Computed values

| crystal | system | functional | Voronoi atomic spin population ρ [electrons] | site-projected net spin of s character (PAW sphere) [electrons] | p contribution to the site's PAW-sphere spin magnetisation [electrons] | integrated d spin density inside the atomic PAW sphere [electrons] |
|---|---|---|---|---|---|---|
| Si | tin on a lattice site paired with zinc on a lattice site, charge -1, spin 1/2, about C3v symmetry, nucleus: Si with 1 Zn at 2.33 Å and 3 Si at 2.33 to 2.35 Å, 3.83 Å from the atom with the most spin, mean of 3 alike | HSE06 | 0.030 | 0.001 | 0.010 | 0.002 |